First-principles data

We ran r²SCAN+U and HSE06 on K2Zn4Mn2Si4O15 [Imm2, No. 44] and found that its single-crystal elastic constant C11 is 156 GPa, its single-crystal elastic constant C12 is 88.5 GPa, its single-crystal elastic constant C13 is 86.1 GPa, its single-crystal elastic constant C22 is 170 GPa, its single-crystal elastic constant C23 is 64.5 GPa and its single-crystal elastic constant C33 is 147 GPa. We ran r²SCAN+rVV10 and r²SCAN on Ag2HgSI2 [Cmc21, No. 36] and found that its single-crystal elastic constant C11 is 41.5 GPa, its single-crystal elastic constant C12 is 29.5 GPa, its single-crystal elastic constant C13 is 25.8 GPa, its single-crystal elastic constant C22 is 36.5 GPa, its single-crystal elastic constant C23 is 20.0 GPa and its single-crystal elastic constant C33 is 45.1 GPa. We ran r2SCAN meta-GGA on BaGaGeH [P3m1, No. 156] and found that its single-crystal elastic constant C11 is 122 GPa, its single-crystal elastic constant C12 is 22.5 GPa, its single-crystal elastic constant C13 is 24.2 GPa, its single-crystal elastic constant C33 is 71.2 GPa, its single-crystal elastic constant C44 is 41.4 GPa and its single-crystal elastic constant C14 is -17.6 GPa. When CsGa3 [I-4m2, No. 119] is calculated with r2SCAN meta-GGA, the single-crystal elastic constant C11 is 85.5 GPa, the single-crystal elastic constant C12 is 6.3 GPa, the single-crystal elastic constant C13 is 11.5 GPa, the single-crystal elastic constant C33 is 92.3 GPa, the single-crystal elastic constant C44 is 31.8 GPa and the single-crystal elastic constant C66 is 18.0 GPa. When BaAlSi4O3N5 [Cmc21] is calculated with r2SCAN meta-GGA, the single-crystal elastic constant C11 is 325 GPa, the single-crystal elastic constant C12 is 60.6 GPa, the single-crystal elastic constant C13 is 93.8 GPa, the single-crystal elastic constant C22 is 223 GPa, the single-crystal elastic constant C23 is 107 GPa and the single-crystal elastic constant C33 is 294 GPa. When β-Bi2O3 is calculated with r2SCAN meta-GGA, the single-crystal elastic constant C11 is 73.2 GPa, the single-crystal elastic constant C12 is 18.8 GPa, the single-crystal elastic constant C13 is 13.8 GPa, the single-crystal elastic constant C33 is 74.9 GPa, the single-crystal elastic constant C44 is 30.9 GPa and the single-crystal elastic constant C66 is 30.8 GPa. When weberite-type Sm3TaO7 [C2221, No. 20] is calculated with r2SCAN meta-GGA, the single-crystal elastic constant C11 is 173 GPa, the single-crystal elastic constant C12 is 83.1 GPa, the single-crystal elastic constant C13 is 104 GPa, the single-crystal elastic constant C22 is 278 GPa, the single-crystal elastic constant C23 is 117 GPa and the single-crystal elastic constant C33 is 312 GPa. When Ba5Fe4S11 [Pmn21, No. 31] is calculated with r²SCAN+rVV10 and HSE06, the single-crystal elastic constant C11 is 68.2 GPa, the single-crystal elastic constant C12 is 36.9 GPa, the single-crystal elastic constant C13 is 26.7 GPa, the single-crystal elastic constant C22 is 46.3 GPa, the single-crystal elastic constant C23 is 28.2 GPa and the single-crystal elastic constant C33 is 87.2 GPa. We ran r2SCAN meta-GGA on SbB3O6 [C2, No. 5] and found that its single-crystal elastic constant C46 is -4.0 GPa. We ran r2SCAN meta-GGA on TiFeRuGe [F-43m, No. 216] and found that its single-crystal elastic constant C11 is 415 GPa, its single-crystal elastic constant C12 is 149 GPa and its single-crystal elastic constant C44 is 127 GPa. When Cu2CdGeTe2S2 [C2, No. 5] is calculated with r2SCAN meta-GGA, the single-crystal elastic constant C11 is 94.1 GPa, the single-crystal elastic constant C12 is 52.0 GPa, the single-crystal elastic constant C13 is 39.4 GPa, the single-crystal elastic constant C22 is 85.3 GPa, the single-crystal elastic constant C23 is 52.7 GPa and the single-crystal elastic constant C33 is 94.3 GPa. We ran r²SCAN+rVV10 and r²SCAN on NH4Be2(BO3)F2 [R3, No. 146] and found that its single-crystal elastic constant C11 is 243 GPa, its single-crystal elastic constant C12 is 70.1 GPa, its single-crystal elastic constant C13 is 23.1 GPa, its single-crystal elastic constant C33 is 34.4 GPa, its single-crystal elastic constant C44 is 21.9 GPa and its single-crystal elastic constant C14 is 10.8 GPa. We ran r2SCAN meta-GGA on Ca3ZnO4 [Pmn21, No. 31] and found that its single-crystal elastic constant C11 is 137 GPa, its single-crystal elastic constant C12 is 108 GPa, its single-crystal elastic constant C13 is 58.0 GPa, its single-crystal elastic constant C22 is 136 GPa, its single-crystal elastic constant C23 is 58.2 GPa and its single-crystal elastic constant C33 is 145 GPa. We ran r2SCAN meta-GGA on Mg3CdO4 [Pmn21, No. 31] and found that its single-crystal elastic constant C11 is 181 GPa, its single-crystal elastic constant C12 is 99.9 GPa, its single-crystal elastic constant C13 is 93.5 GPa, its single-crystal elastic constant C22 is 179 GPa, its single-crystal elastic constant C23 is 92.4 GPa and its single-crystal elastic constant C33 is 158 GPa. We ran r2SCAN meta-GGA on La6Al2GeS14 [P3, No. 143] and found that its single-crystal elastic constant C15 is 2.1 GPa. When Zr3Ni4Bi2Sb2 [I-42m] is calculated with r2SCAN meta-GGA, the single-crystal elastic constant C11 is 209 GPa, the single-crystal elastic constant C12 is 65.3 GPa, the single-crystal elastic constant C13 is 61.8 GPa, the single-crystal elastic constant C33 is 198 GPa, the single-crystal elastic constant C44 is 56.2 GPa and the single-crystal elastic constant C66 is 63.1 GPa. When W6PCl17 [C2, No. 5] is calculated with r²SCAN+U+rVV10 and PBEsol+U, the single-crystal elastic constant C11 is 29.9 GPa, the single-crystal elastic constant C12 is 8.6 GPa, the single-crystal elastic constant C13 is 7.5 GPa, the single-crystal elastic constant C22 is 30.4 GPa, the single-crystal elastic constant C23 is 11.2 GPa and the single-crystal elastic constant C33 is 34.2 GPa. We ran r²SCAN+U and HSE06 on MgMn4O8 [Pc, No. 7] and found that its single-crystal elastic constant C11 is 219 GPa, its single-crystal elastic constant C12 is 73.6 GPa, its single-crystal elastic constant C13 is 111 GPa, its single-crystal elastic constant C22 is 220 GPa, its single-crystal elastic constant C23 is 110 GPa and its single-crystal elastic constant C33 is 183 GPa. We ran r²SCAN+rVV10 and r²SCAN on AgInGeS4 [I-4, No. 82] and found that its single-crystal elastic constant C11 is 50.4 GPa, its single-crystal elastic constant C12 is 21.8 GPa, its single-crystal elastic constant C13 is 34.6 GPa, its single-crystal elastic constant C33 is 49.0 GPa, its single-crystal elastic constant C44 is 21.0 GPa and its single-crystal elastic constant C66 is 15.2 GPa. We ran r2SCAN meta-GGA on BaHfGe2O7 [C2, No. 5] and found that its single-crystal elastic constant C46 is 18.9 GPa. When RbBe2B2O4(BO3) [Pmn21, No. 31] is calculated with r2SCAN meta-GGA, the single-crystal elastic constant C11 is 181 GPa, the single-crystal elastic constant C12 is 43.9 GPa, the single-crystal elastic constant C13 is 55.0 GPa, the single-crystal elastic constant C22 is 111 GPa, the single-crystal elastic constant C23 is 32.8 GPa and the single-crystal elastic constant C33 is 163 GPa. When Li2BeSiO4 [C2221, No. 20] is calculated with r2SCAN meta-GGA, the single-crystal elastic constant C44 is 93.9 GPa, the single-crystal elastic constant C55 is 86.8 GPa and the single-crystal elastic constant C66 is 48.3 GPa. We ran r²SCAN and HSE06 on Nd3NiAlS7 [P63, No. 173] and found that its single-crystal elastic constant C11 is 109 GPa, its single-crystal elastic constant C12 is 33.7 GPa, its single-crystal elastic constant C13 is 50.9 GPa, its single-crystal elastic constant C33 is 89.0 GPa and its single-crystal elastic constant C44 is 37.8 GPa. We ran r2SCAN meta-GGA on V2Te2O9 [Fdd2] and found that its single-crystal elastic constant C44 is 16.5 GPa, its single-crystal elastic constant C55 is 33.1 GPa and its single-crystal elastic constant C66 is 29.7 GPa. We ran r²SCAN+U and HSE06 on orthorhombic Li3FeF6 and found that its single-crystal elastic constant C11 is 85.4 GPa, its single-crystal elastic constant C12 is 40.8 GPa, its single-crystal elastic constant C13 is 33.9 GPa, its single-crystal elastic constant C22 is 110 GPa, its single-crystal elastic constant C23 is 44.4 GPa and its single-crystal elastic constant C33 is 128 GPa. When CuAlCr4Se8 [F-43m, No. 216] is calculated with r²SCAN and HSE06, the single-crystal elastic constant C11 is 121 GPa, the single-crystal elastic constant C12 is 59.8 GPa and the single-crystal elastic constant C44 is 44.7 GPa. When In3CrS6 [R3] is calculated with r²SCAN and PBEsol+U, the single-crystal elastic constant C11 is 144 GPa, the single-crystal elastic constant C12 is 71.3 GPa, the single-crystal elastic constant C13 is 57.0 GPa, the single-crystal elastic constant C33 is 126 GPa, the single-crystal elastic constant C44 is 30.3 GPa and the single-crystal elastic constant C14 is 1.6 GPa. When KYGeS4 [P21, No. 4] is calculated with r²SCAN+rVV10 and r²SCAN, the single-crystal elastic constant C46 is 0.4 GPa. When Bi(HSeO3)(SeO3) [Cc, No. 9] is calculated with r²SCAN+rVV10 and r²SCAN, the single-crystal elastic constant C44 is 11.2 GPa, the single-crystal elastic constant C55 is 30.8 GPa, the single-crystal elastic constant C66 is 12.7 GPa, the single-crystal elastic constant C15 is 12.5 GPa, the single-crystal elastic constant C25 is -1.2 GPa and the single-crystal elastic constant C35 is 10.6 GPa. We ran PBEsol+U on GeTa3(PO4)6 [R3] and found that its single-crystal elastic constant C11 is 143 GPa, its single-crystal elastic constant C12 is 26.2 GPa, its single-crystal elastic constant C13 is 48.7 GPa, its single-crystal elastic constant C33 is 71.2 GPa, its single-crystal elastic constant C44 is 56.8 GPa and its single-crystal elastic constant C14 is -9.3 GPa. We ran r²SCAN+rVV10 and r²SCAN on AgInTeSe [Cc, No. 9] and found that its single-crystal elastic constant C44 is 19.0 GPa, its single-crystal elastic constant C55 is 18.8 GPa, its single-crystal elastic constant C66 is 8.0 GPa, its single-crystal elastic constant C15 is -1.1 GPa, its single-crystal elastic constant C25 is 1.0 GPa and its single-crystal elastic constant C35 is -0.6 GPa. We ran r²SCAN and HSE06 on Sr3CaCu2O6 [Cm] and found that its single-crystal elastic constant C44 is 51.5 GPa, its single-crystal elastic constant C55 is 53.1 GPa, its single-crystal elastic constant C66 is 82.2 GPa, its single-crystal elastic constant C15 is 19.6 GPa, its single-crystal elastic constant C25 is 11.5 GPa and its single-crystal elastic constant C35 is -4.3 GPa.